DFT results

Calculations on Fr2 I6 Np1 [Fm-3m] with r2SCAN+U yield a net magnetic moment of 0.0 μB/atom.

Calculations on K4TlCl5 [I4/m] with r2SCAN+rVV10 shifted to the HSE06 gap yield a refractive index at 589 nm (across c) of 1.69 and a refractive index at 589 nm (along c) of 1.72.

With DFT (r2SCAN), we obtain for Cu3 Ni1 [Pmmm] (remark: metallic, and in good metals electrons carry most of the heat) an electronic thermal conductivity by Wiedemann Franz at 300 K of 250 W/(m K), a bulk over shear modulus of 2.80, a longitudinal sound speed of 5.35 km/s, a transverse sound speed of 2.63 km/s, a mean sound speed of 2.95 km/s, a Debye temperature of 394 K and a minimum lattice thermal conductivity of 1.2 W/(m K).

Calculations on Pt4 Tm3 [R-3] with DFT (r2SCAN) yield a width of hyperbolic range of 0.00 eV and a mean interband ε2 from 800 to 2500 nm of 45.

Calculations on Mg2 Pt4 Zn3 [C2/m] with DFT (r2SCAN) yield a mean Bader basin volume (Mg) of 5.0 Å³, a mean Bader basin volume (Pt) of 21.6 Å³ and a mean Bader basin volume (Zn) of 12.1 Å³.

With r2SCAN+U+rVV10, we obtain for TlV2Cl8 [C2/m] (remark: metallic, and in good metals electrons carry most of the heat) a bulk over shear modulus of 2.79, a longitudinal sound speed of 2.55 km/s, a transverse sound speed of 1.25 km/s, a mean sound speed of 1.41 km/s, a Debye temperature of 136 K and a minimum lattice thermal conductivity of 0.30 W/(m K).

With DFT (r2SCAN), we obtain for As2 Mn1 Rh1 [P-3m1] a nearest neighbours (Rh–As) of 2.53 Å and a nearest neighbours (Mn–As) of 2.65 Å.

Calculations on 121Sb Mössbauer spectroscopy of Ag1 Na2 Pu1 Sb2 [Pmc2_1] with r2SCAN+rVV10 yield a mean isomer shift against InSb of 1.14 mm/s.

Calculations on MgTiO3 (magnesium titanate) [I4/mcm] with r2SCAN with spin–orbit coupling yield a valence spin splitting of 0.00 meV, a valence spin splitting coefficient α of 0.00 eV Å, a conduction spin splitting of 0.00 meV and a conduction spin splitting coefficient α of 0.00 eV Å.

With DFT (r2SCAN), we obtain for Al1 C2 S1 Ta4 [P-6m2] a states at the Fermi level per eV per atom of its element (Ta 5d) of 0.39, a states at the Fermi level per eV per atom of its element (Al 3p) of 0.092, a states at the Fermi level per eV per atom of its element (C 2p) of 0.059 and a states at the Fermi level per eV per atom of its element (S 3p) of 0.082.

Calculations on Sc6MgAl2 [P42/mnm] with DFT (r2SCAN) yield a nearest neighbours (Sc–Al) of 3.03 Å and a nearest neighbours (Sc–Mg) of 3.03 Å.

With DFT (r2SCAN), we obtain for Au1 Ca1 Ga1 In1 [C2/m] a reflectance (450 nm) of 61 %, a reflectance (550 nm) of 56 %, a reflectance (633 nm) of 57 % and a reflectance (650 nm) of 57 %.

Calculations on Rb2AgPuBr6 [P21/c] with r2SCAN+U yield a sizes of spin moments (with spin-orbit coupling, Pu) of 4.65 μB and a net spin moment (with spin-orbit coupling) of 4.86 μB per formula unit.

With r2SCAN+rVV10, we obtain for Bi4 Ca1 In1 [Cmcm] an absorption of a small sphere in water (400 to 700 nm) of 16 μm²/μm³ and an absorption of a small sphere in water (700 to 1350 nm) of 2.2 μm²/μm³.

Calculations on WPd2Cu [P4/mmm] with DFT (r2SCAN) yield a reflectance (450 nm) of 56 %, a reflectance (550 nm) of 60 %, a reflectance (633 nm) of 59 % and a reflectance (650 nm) of 58 %.

Calculations on Al1 In1 Y3 [Cmcm] with DFT (r2SCAN) yield a bulk modulus of 58 GPa.

With DFT (r2SCAN), we obtain for Ag3GaAl4 [Pmn21] a width of hyperbolic range of 0.00 eV and a mean interband ε2 from 800 to 2500 nm of 82.

Calculations on C12H24Ca2CoN6O24 [P-1] with r2SCAN+U+rVV10 yield a mean Bader charge (Ca) of 1.66 e, a mean Bader charge (Co) of 1.44 e, a mean Bader charge (C) of 0.98 e, a mean Bader charge (O) of -1.10 e, a mean Bader charge (N) of -0.57 e and a mean Bader charge (H) of 0.55 e.

Calculations on Sc6FeSn2 [P-62m] with DFT (r2SCAN) yield a field gradient Vzz (Fe) of 0.51 ×10²¹ V/m², a field gradient's asymmetry (Fe) of 0.00, a field gradient Vzz (Sn) of 5.13 ×10²¹ V/m² and a field gradient's asymmetry (Sn) of 0.00.

Calculations on O8 Pu1 Sr1 Te2 [C2/m] with r2SCAN+rVV10 yield a site moments (Pu) of 1.67 μB.

With hybrid DFT (HSE06), we obtain for Al1 O9 Sr3 V2 [P-3m1] a calculated band gap of 0.9 eV.

With DFT (r2SCAN), we obtain for KN5 [Pnma] a hole mass (along c) of 4.9 m_e, a hole mass (along b) of 5.5 m_e and a hole mass (along a) of 9.4 m_e.

Calculations on VMo4Al [C2/m] with DFT (r2SCAN) yield a mean interband ε2 from 800 to 2500 nm of 53.

With DFT (r2SCAN), we obtain for Ag1 Au1 Cu1 Pd1 [P4mm] a mean Bader basin volume (Pd) of 16.2 Å³, a mean Bader basin volume (Cu) of 10.8 Å³, a mean Bader basin volume (Ag) of 15.8 Å³ and a mean Bader basin volume (Au) of 18.3 Å³.